Crystal & Space group & Method & Result \\
\hline
TiSnF6 & P2/c & HSE & calculated Eg 4.33 eV \\
Ba2CuO2Cl & R-3m & r²SCAN & me* (DOS) 3.1 m_0; effective conduction band density of states (300 K) 1.4e+20 cm^-3; energy separation between the two lowest conduction bands 1.22 eV; effective mass of a hole (m*h) 13 m_0; mh* (DOS) 23 m_0; valence band effective density of states Nv at 300 K 2.7e+21 cm^-3 \\
ZrFeZn & Imma & r²SCAN & reflectance at a wavelength of 450 nm 51 %; reflectance at a wavelength of 550 nm 54 %; reflectance at a wavelength of 633 nm 54 %; reflectance at a wavelength of 650 nm 55 % \\
Ba3Mg2Au4Zn2 & P-3m1 & r²SCAN & ΔHf -0.57 eV atom⁻¹ \\
LaScIr4 & F-43m & r²SCAN & Bader partial charge averaged over La sites 1.45 e; Bader partial charge averaged over Sc sites 1.67 e; Bader partial charge averaged over Ir sites -0.78 e \\
Ca2Mn7P4 & Pmn2_1 & r²SCAN & average Bader volume of Ca 13.1 Å3; average Bader volume of Mn 13.4 Å3; average Bader volume of P 21.7 Å3 \\
C11H4F3NS & P-1 & r2SCAN+rVV10 & energy spacing of the two uppermost valence bands 0.06 eV \\
CoRhAsO6 & P-31c & r2SCAN+U & spontaneous magnetization 0.63 T; P(EF) -99 % \\
Na2MgMoO4 & P2/m & r2SCAN+U & me* (DOS) 7.7 m_0; effective conduction band density of states (300 K) 5.4e+20 cm^-3; CB1–CB2 separation within the CBM spin channel 1.15 eV; effective mass of a hole (m*h) 2.9 m_0; mh* (DOS) 3.2 m_0; valence band effective density of states Nv at 300 K 1.4e+20 cm^-3 \\
BaSrMnTe3 & Pnma & r2SCAN+rVV10 & size of the Sr NMR quadrupolar coupling CQ 12.0 MHz; highest NQR transition frequency for Sr 1.97 MHz; electric field gradient Vzz at Mn -0.75 ×10²¹ V/m²; Mn-site field-gradient asymmetry parameter 0.61; size of the Mn NMR quadrupolar coupling CQ 5.95 MHz; highest NQR transition frequency for Mn 1.68 MHz \\
Y4AuO7 & C2/m & r²SCAN & real part of the dielectric constant at a wavelength of 633 nm 3.8; ε2 at 633 nm 0.07 \\
sibirskite (CaBO2(OH)) & - & r²SCAN & size of the H NMR quadrupolar coupling CQ 0.161 MHz; highest NQR transition frequency for H 0.126 MHz; electric field gradient Vzz at B 2.66 ×10²¹ V/m²; B-site field-gradient asymmetry parameter 0.35; size of the B NMR quadrupolar coupling CQ 2.61 MHz; highest NQR transition frequency for B 1.33 MHz \\
VMnAlC & P-3m1 & r²SCAN & size of the Mn NMR quadrupolar coupling CQ 0.908 MHz; highest NQR transition frequency for Mn 0.272 MHz; electric field gradient Vzz at Al -2.99 ×10²¹ V/m²; Al-site field-gradient asymmetry parameter 0.00; size of the Al NMR quadrupolar coupling CQ 10.6 MHz; highest NQR transition frequency for Al 3.18 MHz \\
KTl4F5 & I4/m & r2SCAN shifted to the HSE06 gap & refractive index at 589 nm (E ⊥ c) 2.01; real part of the refractive index for E ∥ c at 589 nm 2.02 \\
ErMo2Al4 & I4/mmm & r²SCAN & Bader partial charge averaged over Er sites 1.44 e; Bader partial charge averaged over Mo sites -0.91 e; Bader partial charge averaged over Al sites 0.10 e \\
MnSn2O6 & P4_2/mnm & r2SCAN+U shifted to the HSE06 gap & refractive index in the long-wavelength limit 2.21; electronic part of the relative permittivity (εel) 4.87; n(589 nm) 2.31; long-wavelength birefringence 0.128; Δn(589 nm) 0.132; direct optical absorption onset E_onset at 1 μm⁻¹ 3.38 eV \\